RPBE//rev-vdW-DF2 gives chlorine-assisted abstraction BH3* + Cl* → BH2* + HCl* on Mo(110) precovered with 5.3 Cl per nm² (simulation cell of 1.12 nm² in the surface plane) (remark: not checked against measurements; the layer rearranges into a higher form than its reference, and a lower one may exist; an adsorbed state may be short-lived) a ΔEr (each adsorbed species calculated separately) of 1.35 eV.
rev-vdW-DF2 gives HCO_ads → CH_ads + O_ads on silicon-terminated NiSi2(111) (remark: not checked against measurements) a ΔEr (each adsorbed species calculated separately) of 0.11 eV.
optB88-vdW//rev-vdW-DF2 gives the reaction HCO* → CH* + O* on Si-terminated C54-TiSi2(111) (remark: not checked against measurements) a ΔEr (each adsorbed species calculated separately) of -1.31 eV.
rev-vdW-DF2//r2SCAN+rVV10 gives the reaction C6H4N3* + H2O → benzotriazole + OH* at a full inhibitor layer of benzotriazole (bound by benzotriazole + NH2* → C6H4N3* + NH3; 3.4 per nm²) on amorphous Si3N4 with 4.3 NH2 and 4.3 NH per nm² (1.16 nm² cell) (remark: r2SCAN+rVV10 missed its lab check on layers' densities and losses; its edge-sharing tetrahedra may be unusually reactive; one patch of a glass that a learned potential made; the slab has a lower form) a ΔE_rxn (separated reactants → adsorbed products) of -0.65 eV, an overall reaction energy, separated reactants to separated products of -0.32 eV and a desorption energy of the gaseous by-product of 0.34 eV.